Computed values

clean α-Al$_2$O$_3$(0001), surface Al atom (bonded to 3 O, and to Cl of the adsorbate; 0.2 Å above the adsorbate-free surface's top heavy atom) beside intact adsorbed Cl2, surface concentration Γ = 0.73 nm⁻² | PBEsol ΔSCF on r²SCAN+rVV10 geometries (remark: its lab check passed, but had no case like this; at best metastable, as a reacted form is lower) | Al 2p3/2 core-level shift with respect to the substrate line 0.29 eV
AlN(0001), with three F for every four top Al atoms, surface Al atom (bonded to F and 3 N; 1.7 Å below the adsorbate-free surface's top heavy atom; one of 2 alike) beside intact adsorbed HfCl4, coverage 1.00 per nm² | PBEsol ΔSCF on r²SCAN+rVV10 geometries (remark: its lab check passed, but had no case like this; the slab has an unscreened polarization field; the slab's own field lowers the top's lines by roughly 0.55 eV against the substrate's; a bond of the surface opens) | Al 2p3/2 core-level shift with respect to the substrate line -0.32 eV
bare NiAl (110) substrate, surface Al atom (bonded to 6 Ni and Al, and to 2 F of the adsorbate; 0.3 Å above the adsorbate-free surface's top heavy atom) beside reacted SF4 (split into S (on Al and Ni), 2 × F (on Al and Ni) and 2 × F (on Al)), surface concentration Γ = 1.08 nm⁻² | RPBE ΔSCF on r²SCAN+rVV10 geometries (remark: its lab check passed, but had no case like this; other products may be lower) | Al 2p3/2 core-level shift with respect to the substrate line 0.93 eV
bare RuAl (110) substrate, surface Al atom (bonded to 6 Ru and 4 Al, and to Al of the adsorbate; 0.1 Å below the adsorbate-free surface's top heavy atom) beside intact adsorbed Al(NMe2)3, surface concentration Γ = 1.00 nm⁻² | RPBE ΔSCF on r²SCAN+rVV10 geometries (remark: its lab check passed, but had no case like this) | Al 2p3/2 core-level shift with respect to the substrate line 0.17 eV